We ran HISS + transition-state theory with a kT/h prefactor on a Ge•(Si₂Ge) dangling bond near the relaxed Si0.5Ge0.5(001)/SiO2 boundary (1.4 Å into the Si0.5Ge0.5 from interface 1, total charge 0, reaction: Ge• + H2O → Ge-OH + H) (remark: one path at one site in one model; the released atom ends up bonded, not free; not checked against measurements) and found that its log10(k_forward [s⁻¹]), ZPE included, at 125 °C is -7.0, its log10(k_forward [s⁻¹]), ZPE included, at 400 °C is 1.4, its zero-point-corrected log10 of the reverse reaction rate in s⁻¹ at 125 °C is 1.6 and its zero-point-corrected log10 of the reverse reaction rate in s⁻¹ at 400 °C is 6.4.

When an O atom (of a hydroxyl; neighbours Ga at 1.91 Å (which has 4 O), Zn at 2.08 Å (4 O), Zn at 2.18 Å (5 O); H at 0.971 Å; 0.97 Å from the defect) at interstitial H (charge -1; as a hydroxyl; nearest metals Ga at 2.4 Å, Zn at 2.6 Å, Zn at 2.7 Å, Zn at 2.8 Å and Zn at 2.8 Å) in amorphous Ga-Zn-O with Ga:Zn = 1:5 is calculated with LAK on r2SCAN geometries (remark: such values missed their lab check; a learned potential made the glass; metals trap two of the electrons, and in HSE06 such forms are almost never as stable as charge +1; includes a lasting rearrangement of the glass), the electric quadrupole coupling constant C_Q of the O-17 nucleus is -6.77 MHz and the η_Q is 0.68.

When one impact of a neutral 25 eV Ne atom on Si(100)-(2×1), with one Cl on each dimer atom (incident along the normal, aimed at a point 0.1 Å from the highest Si atom, on a line that passes 0.75 Å from Cl 1.9 Å above the top and 0.10 Å from Si at the top, slab at 0 K, depths below the host's highest atom, negative above it) is calculated with r2SCAN molecular dynamics (remark: one trajectory, not a mean), the potential energy change ΔV at 202.9 fs along the trajectory is 14.47 eV and the potential energy change ΔV at 496.9 fs along the trajectory is 11.01 eV.

When an added N atom (bonded to 2 H at 1.01 to 1.02 Å and 1 Si at 1.73 Å; 0.7 Å into the amorphous HfO2 from the interface) at a Si dangling bond (backed by two Si and one O) with added NH2 (charge 0; 0.4 Å into the amorphous HfO2 from the interface) in a stack of HfO2 on Si(001) is calculated with r2SCAN ΔSCF on HSE06 geometries (remark: atoms' shifts narrowly missed their lab check; one small model of the interface), the N 1s peak position in binding energy (zero at the Si VBM, one-point experimental calibration) is 397.93 eV.

We ran PBEsol ΔSCF on r2SCAN+rVV10 geometries on a surface Al atom (bonded to 3 O, and to Cl of the adsorbate; 0.4 Å above the adsorbate-free surface's top heavy atom) beside reacted WOCl4 (split into Cl2OW (on Al and O) and 2 × Cl (on Al)) on bare alpha-Al2O3 (0001) (adsorbed at a surface density of 0.73 × 10¹⁴ per cm²) (remark: its lab check passed, but had no case like this; its calibration, in a metal, may not carry over; other products may be lower) and found that its E_B(Al 2p3/2) (adsorbate-free surface E_vac = 0, calibrated to one experimental line) is 78.91 eV.

We ran transition-state theory on r2SCAN+rVV10 on the etch step (*O)3Si(NH2) + HF(g) + HF(g) → (*O)2SiF(NH2) + *OH + HF(g) (HF breaking the Si-O back bond, with a second HF as the proton's relay) on α-cristobalite SiO2(101) at 4.9 NH2/nm² (lateral cell size: 1.63 nm²) (remark: this method missed its lab check on barriers; a higher saddle may lie on the way; the products lie above the transition state; the surface is metastable, as it has a lower form) and found that its log10 of the rate constant in s⁻¹ for passage from the adsorbed state through the TS at 25 °C is -12.7, its log10 of the rate constant in s⁻¹ for passage from the adsorbed state through the TS at 250 °C is -2.1 and its log10 of the rate constant in s⁻¹ for passage from the adsorbed state through the TS at 600 °C is 3.6.

We ran PBE0-D3(BJ) on r2SCAN+rVV10 geometries on the reaction Nb-O + HCl → Nb-Cl + H-O of one molecule with one Nb-O bond in Nb2O5 glass (attack on Nb bonded to 5 O, cleaving one 1.87 Å bond to O that bridges 2 Nb at 111°, site chosen for low product energy) (remark: the same calculation in r2SCAN+rVV10 missed its lab check on reaction energies; a learned potential made the glass; other bonds change too; the search is unsure in glasses with a metal; the molecule splits at another bond first; the attacked bond doesn't fully break) and found that its reaction energy ΔE referenced to the isolated molecule and the bare glass, negative if favorable is -0.96 eV.

We ran r2SCAN ΔSCF on HSE06 geometries on an O atom (bonded to 1 H at 0.97 Å, 1 Ga at 2.08 Å, 1 Zn at 2.23 Å and 1 In at 2.26 Å; bonded to the added H; 0.9 Å into the amorphous InGaZnO4 from the interface) at an O vacancy with added H and F (charge +2; 0.6 Å into the amorphous InGaZnO4 from the interface) in a stack of amorphous Al2O3 on amorphous InGaZnO4 (remark: atoms' shifts narrowly missed their lab check; one small model of the interface; includes a wider rearrangement of the stack; an unsure alignment) and found that its O 1s core-level shift with respect to the mean binding energy in the interior of a-InGaZnO4 without the defect is 1.93 eV.

We ran r²SCAN on an O atom (neighbours In at 2.01 Å (which has 4 O), In at 2.07 Å (6 O), In at 2.10 Å (6 O)) in amorphous In-Zn-O with In:Zn = 1:1 (non-defective cell, melt-quench realization 7) (remark: not checked against measurements; a learned potential made the glass) and found that its initial-state chemical shift of the O 1s binding energy from its mean in the defect-free film is -0.12 eV.

We ran PBEsol on r2SCAN geometries on vacancy-assisted aluminum migration in ruthenium monosilicide (RuSi) [Pm-3m, no. 221] (on the Ru sublattice, in a pair with one Ru vacancy) (remark: not checked against measurements; may not be converged with the cell's size) and found that its binding energy of the solute–vacancy pair (positive values mean binding) is 0.23 eV.

We ran RPBE//rev-vdW-DF2 on the reaction Si3H8* + Br* → SiH3SiH2SiH2* + HBr* on Mo/Si-terminated tetragonal MoSi2(110) (remark: not checked against measurements; an adsorbate has partly split; a bond is so stretched that an adsorbate may be little more than its pieces) and found that its reaction energy for separately adsorbed reactants and products is 1.12 eV.

We ran r2SCAN ΔSCF on r2SCAN+rVV10 geometries on a C atom (bonded to 3 H and C; 3.8 Å above the adsorbate-free surface's top heavy atom) of intact adsorbed AlEt3 on clean Co(0001) (adsorbed at a surface density of 1.19 × 10¹⁴ per cm²) (remark: not checked against measurements; partly dissociated, with a bond stretched by over 18%; at best metastable, as a reacted form is lower) and found that its initial-state part of the C 1s shift (relative to C bonded to 3 H and C in gaseous AlEt3, after adding the adsorbate-free surface's work function) is 0.85 eV.

We ran optB88-vdW//rev-vdW-DF2 on AlCl3* → AlCl2* + Cl* on the Al-terminated NiAl(100) surface (remark: this method puts whole depositions too far uphill) and found that its reaction energy for separately adsorbed reactants and products is 0.01 eV.

When a pair made of substitutional aluminum on the zirconium site and substitutional nitrogen on the oxygen site in HZO (HfZrO4) [Pc, no. 7] (polar orthorhombic phase, Hf and Zr in alternate (001) planes, charge -1, spin 1/2, on the O site with 1 Hf and 2 Zr at a mean 2.11 Å, about C1 symmetry, nucleus: Hf with 6 O at 2.02 to 2.32 Å and 1 N at 2.22 Å, 2.22 Å from the atom with the most spin) is calculated with DD-PBE0 on HSE06 geometries (remark: the isotropic part lacks core polarization), the isotropic component of the ¹⁷⁷Hf hyperfine tensor is -20.1 MHz and the ¹⁷⁷Hf dipolar HFC A_dip (A∥ = A_iso + 2A_dip) is 0.62 MHz.

When the reaction Co(tmeda)Cl2* → CoCl2* + tmeda* on Co/Si-terminated CoSi2(110) (tmeda: tetramethylethylenediamine) is calculated with rev-vdW-DF2 (remark: this method missed its lab check; the path may rise further; only an estimate, as no saddle converged), the forward barrier E_a,fwd, referenced to the adsorbed reactant is 0.72 eV and the TS energy vs. gas-phase reactant is -1.73 eV.

We ran HSE06 on a pair made of substitutional zinc on the indium site and the indium vacancy in bixbyite indium(III) oxide (6-fold O-coordinated In site (mean distance 2.18 Å) and 6-fold O-coordinated In site (mean distance 2.19 Å), total magnetic moment 0 μB for q = -2 and 1 μB for q = -3, metastable configuration for q = -2) (remark: one charge is never the lowest (negative U); a lower electronic state was found; the pair isn't bound at some charges; such values missed their lab check) and found that its relaxation energy in charge state -2, from the equilibrium geometry of charge state -3 is 2.52 eV.